Calculated properties

We ran RPBE ΔSCF on r2SCAN+rVV10 geometries on a surface Cu atom (bonded to 8 Cu, and to F of the adsorbate; 0.1 Å above the adsorbate-free surface's top heavy atom; one of 2 alike) beside adsorbed atomic F on Cu(100) (clean surface) (at a coverage of 0.99/nm²) (remark: its lab check passed, but had no case like this) and found that its binding energy of the Cu 2p3/2 photoemission line (zero at the Fermi level, calibrated using one measured line) is 932.17 eV and its ΔBE(Cu 2p3/2) vs. the substrate peak is -0.64 eV.